Simulation summary

a-GaZnO (Ga:Zn = 2:1), Ga atom (bonded to 4 O at 1.83 to 1.90 Å) (the 2nd highest in coupling of 3 such), melt-quench model no. 6, without defects | r2SCAN with semicore states (remark: such values missed their lab check; a learned potential made the glass) | NQCC C_Q for Ga-71: 13.4 MHz
amorphous InGaZnO_x (In/Ga/Zn molar ratio 1/4/1), Ga atom (bonded to 4 O; 2.79 Å from the defect) at interstitial H (charge -1; as H on metal; nearest metals Ga at 1.6 Å, Zn at 1.8 Å, Ga at 2.8 Å, Ga at 2.9 Å and In at 3.1 Å) | r2SCAN meta-GGA (remark: such values missed their lab check; a learned potential made the glass; usually not the lowest form at this charge; includes a lasting rearrangement of the glass) | NQCC C_Q for Ga-71: 17.3 MHz | asymmetry parameter of the nuclear quadrupole interaction: 0.22
amorphous Ga2O3, Ga atom (bonded to 4 O; 2.91 Å from the defect) at interstitial H (charge -1; as a hydroxyl; nearest metals Ga at 2.5 Å, Ga at 2.5 Å, Ga at 2.8 Å, Ga at 2.9 Å and Ga at 3.1 Å) | LAK on r2SCAN geometries (remark: such values missed their lab check; a learned potential made the glass; metals trap two of the electrons) | NQCC C_Q for Ga-71: -16.6 MHz
a-InGaO (In:Ga = 1:5), Ga atom (bonded to 4 O; to 5 O without the defect; 3.46 Å from the defect) at an O vacancy with one H 3.0 Å away (charge -1; as H on metal; the missing O was bonded to 3 Ga; the metals nearest to the vacant site are Ga at 1.4 Å, Ga at 1.7 Å, Ga at 2.2 Å, Ga at 3.5 Å and Ga at 3.5 Å) | r2SCAN meta-GGA (remark: such values missed their lab check; a learned potential made the glass; metals trap two of the electrons, and in HSE06 such forms are almost never as stable as charge +1; includes a lasting rearrangement of the glass) | NQCC C_Q for Ga-71: -18.4 MHz | asymmetry parameter of the nuclear quadrupole interaction: 0.41
a-GaZnO (Ga:Zn = 5:1), Ga atom (bonded to 5 O; 3.49 Å from the defect) at an O vacancy holding two H (charge 0; as two H on metals; the missing O was bonded to 3 Ga; nearest metals Ga at 1.7 Å, Ga at 1.9 Å, Ga at 2.3 Å, Ga at 3.3 Å and Ga at 3.4 Å) | r2SCAN meta-GGA (remark: such values missed their lab check; a learned potential made the glass) | NQCC C_Q for Ga-71: 9.8 MHz | asymmetry parameter of the nuclear quadrupole interaction: 0.34
amorphous InGaZnO_x (In/Ga/Zn molar ratio 2/3/1), Ga atom (bonded to 4 O; 3.61 Å from the defect) at an O vacancy holding two H (charge 0; as two H on metals; the missing O was bonded to 1 In and 2 Ga; nearest metals In at 1.9 Å, Ga at 2.0 Å, Ga at 2.5 Å, Ga at 3.2 Å and Ga at 3.6 Å) | HSE06 on r2SCAN geometries (remark: such values missed their lab check; a learned potential made the glass; includes a lasting rearrangement of the glass) | NQCC C_Q for Ga-71: -15.7 MHz
amorphous Ga-Zn oxide (Ga:Zn = 1:1), Ga atom (with a share of the trapped electrons; neighbours O at 1.85, 1.86 and 2.13 Å; nearest metal Ga at 2.41 Å; 2.76 Å from the defect) at interstitial H (charge -1; as a hydroxyl; nearest metals Zn at 2.2 Å, Zn at 2.5 Å, Ga at 2.7 Å, Ga at 2.8 Å and Ga at 3.0 Å) | HSE06 on r2SCAN geometries (remark: such values missed their lab check; a learned potential made the glass; metals trap two of the electrons) | NQCC C_Q for Ga-71: 35.6 MHz | asymmetry parameter of the nuclear quadrupole interaction: 0.71
amorphous InGaZnO_x (In/Ga/Zn molar ratio 3/2/1), Ga atom (bonded to 4 O; 3.53 Å from the defect) at an O vacancy (charge 0; the missing O was bonded to 2 In and 2 Ga; nearest metals Ga at 1.7 Å, Ga at 1.8 Å, In at 2.0 Å, In at 2.4 Å and In at 3.5 Å) | LAK on r2SCAN geometries (remark: such values missed their lab check; a learned potential made the glass; includes a lasting rearrangement of the glass) | NQCC C_Q for Ga-71: 15.6 MHz